{"formula": "hydroxylated monoclinic ZrO₂ (1̄11) facet with 4.5 μ-OH groups per nm²", "case": "surface Zr atom (bonded to 6 O, and to N of the adsorbate; 1.5 Å below the adsorbate-free surface's top heavy atom) beside intact adsorbed NMe3, coverage 0.75 per nm²", "xc": "PBEsol ΔSCF on r2SCAN+rVV10 geometries", "remark": "its lab check passed, but had no case like this; less sure for a transition metal in a compound", "core-level Zr 3d5/2 binding-energy shift (relative to the substrate's own line) [eV]": -0.19}
{"formula": "Ta₂O₅ (amorphous, 4.7 surface OH per nm²)", "case": "Zr atom (in C6H18N3Zr; bonded to 3 N, and to 2 O of the surface) of the adsorbed product of the step O-H* + Zr(NMe2)4 → O-Zr(NMe2)3* + HNMe2, coverage 0.79 per nm²", "xc": "HSE06 ΔSCF on r2SCAN+rVV10 geometries", "remark": "not checked against measurements; one small patch, and a learned potential made the glass; the surface is metastable, as it has a lower form; the product may have lower forms; less sure for a transition metal in a compound", "core-level Zr 3d5/2 binding-energy shift (relative to Zr bonded to 4 N in gaseous Zr(NMe2)4) [eV]": 0.13}
{"formula": "clean (110)-oriented GaAs surface", "case": "Zr atom (bonded to 4 Cl, and to 2 As and Ga of the surface) of intact adsorbed ZrCl4, coverage 0.74 per nm²", "xc": "PBEsol ΔSCF on r2SCAN+rVV10 geometries", "remark": "not checked against measurements; less sure, as electrons probably drifted into a level that the hole pulls down; less sure for a transition metal in a compound", "core-level Zr 3d5/2 binding-energy shift (relative to Zr bonded to 4 Cl in gaseous ZrCl4) [eV]": -2.34}